Simulation summary

According to r2SCAN meta-GGA, a substitutional Sc impurity at the Hf site (Sc_Hf) (site 2 of 4) in Hf₇C₃ (space group R3̄m, rhombohedral) (site fraction 1/28) has a density of states within about 0.4 eV of the Fermi level of 0.543 states/eV per atom.